Q: What does r2SCAN+rVV10 give for Sc3InSe4 [P4/mmm]?
A: The formation enthalpy is -1.40 eV per atom.

Q: What does DFT (r2SCAN) give for Co2SiB [P21]?
A: The formation enthalpy is -0.19 eV per atom.

Task: estimate the DFT (r2SCAN) result for lithium perchlorate [Pnma].
Answer: incompressibility 30 GPa

Q: What does DFT (r2SCAN) give for PdAsS [P213]?
A: The incompressibility is 110 GPa.